Calculations on 6H-SiC (uniaxial strain ∥ [0001]: +1.6%, transverse dimensions constant) with DFT (PBEsol) yield an E_strain of 4.376 meV per atom and a uniaxial stress (tension positive) of 8.431 GPa. Calculations on antifluorite Na2S ((001) plane strained biaxially by +2%) with PET-OMAD-S (machine-learned potential) yield an E_strain of 3.200 meV per atom and an average in-plane stress (tensile positive) of 1.132 GPa. With WC, we obtain for rhombohedral RbO3Br (R3m, no. 160) ((0001) plane strained biaxially by -0.5%) an E_strain of 0.140 meV per atom and an average in-plane stress (tensile positive) of -0.199 GPa. With rigid-ion Morse (force field), we obtain for antifluorite Li2O (+2.25% shear, axes [001] and [110]) an E_strain of 0.876 meV per atom and a shear component of the stress tensor of 1.515 GPa. With PET-MAD-S 1.6 (machine-learned potential), we obtain for wurtzite InN ((0001) plane strained biaxially by +3%) an E_strain of 20.82 meV per atom and an average in-plane stress (tensile positive) of 6.826 GPa. Calculations on wurtzite ZnS ((0001) plane strained biaxially by +0.8%) with PET-OMat-S (machine-learned potential) yield an E_strain of 1.220 meV per atom and an average in-plane stress (tensile positive) of 1.192 GPa. Calculations on Cu2Al3 (P-3m1) (-2% biaxial strain in the (0001) plane) with PET-MAD-S 1.6 (machine-learned potential) yield an E_strain of 9.406 meV per atom and an average in-plane stress (tensile positive) of -5.274 GPa. Calculations on cubic BN (F-43m, no. 216) ([110] axis strained uniaxially by -2%) with r2SCAN meta-GGA yield an E_strain of 7.360 meV per atom and a uniaxial stress (tension positive) of -19.78 GPa. Calculations on tetragonal Sn2GeSi (P-4m2, no. 115) ([001] axis strained uniaxially by +3%) with GFN1-xTB (tight binding) yield an E_strain of 3.285 meV per atom and a uniaxial stress (tension positive) of 1.292 GPa. Calculations on wurtzite ZnO (P63mc) (+1.5% biaxial strain in the (0001) plane) with Tersoff (force field) yield an E_strain of 3.652 meV per atom and an average in-plane stress (tensile positive) of 3.316 GPa. With MACE-MPA-0 (machine-learned potential), we obtain for trigonal GaCaSiH (P3m1, no. 156) ((0001) plane strained biaxially by +3%) an E_strain of 13.31 meV per atom and an average in-plane stress (tensile positive) of 3.981 GPa. With Stillinger-Weber (force field), we obtain for zinc blende ZnSe (F-43m, no. 216) ((001) plane strained biaxially by -0.75%) an E_strain of 0.726 meV per atom and an average in-plane stress (tensile positive) of -0.681 GPa. With MEAM (force field), we obtain for 2H-AlN (uniaxial strain ∥ [1-100]: +2.4%, transverse dimensions constant) an E_strain of 5.899 meV per atom and a uniaxial stress (tension positive) of 7.242 GPa. With PET-OMat-S (machine-learned potential), we obtain for tetragonal B2NAs (P-4m2, no. 115) ((001) plane strained biaxially by -2%) an E_strain of 8.569 meV per atom and an average in-plane stress (tensile positive) of -6.879 GPa. With GFN1-xTB (tight binding), we obtain for zinc blende GaAs (F-43m, no. 216) (+2.4% biaxial strain in (001), no Poisson relaxation) an E_strain of 9.963 meV per atom and an average in-plane stress (tensile positive) of 2.655 GPa. With GFN1-xTB (tight binding), we obtain for anatase TiO2 (I41/amd, no. 141) (+4.5% biaxial strain in (110), no Poisson relaxation) an E_strain of 34.02 meV per atom and an average in-plane stress (tensile positive) of 10.85 GPa. Calculations on AlTi2C MAX phase (P63/mmc, no. 194) ((0001) plane strained biaxially by +2%) with CHGNet 0.3.0 (machine-learned potential) yield an E_strain of 6.344 meV per atom and an average in-plane stress (tensile positive) of 3.251 GPa. With PET-OMat-S (machine-learned potential), we obtain for tetragonal Al2BP3 (I-4m2, no. 119) ([100] axis strained uniaxially by -0.5%) an E_strain of 0.246 meV per atom and a uniaxial stress (tension positive) of -0.847 GPa. With PET-MAD-S 1.6 (machine-learned potential), we obtain for magnesite (MgCO3) (R-3c, no. 167) (+1.6% biaxial strain in (10-10), no Poisson relaxation) an E_strain of 3.759 meV per atom and an average in-plane stress (tensile positive) of 3.875 GPa. Calculations on cubic Li3Sb (Fm-3m, no. 225) ([110] axis strained uniaxially by +1.6%) with PET-OMat-S+D3(BJ) (machine-learned potential) yield an E_strain of 0.901 meV per atom and a uniaxial stress (tension positive) of 1.086 GPa. Calculations on zinc blende AlP (F-43m, no. 216) ((001) plane strained biaxially by +2.4%) with PET-MAD-S 1.6 (machine-learned potential) yield an E_strain of 8.780 meV per atom and an average in-plane stress (tensile positive) of 2.778 GPa. Calculations on rhombohedral GeSiC2 (R3m, no. 160) (-3.6% biaxial strain in (11-20), no Poisson relaxation) with GFN1-xTB (tight binding) yield an E_strain of 48.48 meV per atom and an average in-plane stress (tensile positive) of -19.14 GPa. With PET-OMAD-S+D3(BJ) (machine-learned potential), we obtain for zinc blende GaP (F-43m, no. 216) ((001) plane strained biaxially by +1%) an E_strain of 1.387 meV per atom and an average in-plane stress (tensile positive) of 1.159 GPa. With GFN1-xTB (tight binding), we obtain for cubic BP ([111] axis strained uniaxially by +1%) an E_strain of 1.325 meV per atom and a uniaxial stress (tension positive) of 3.522 GPa.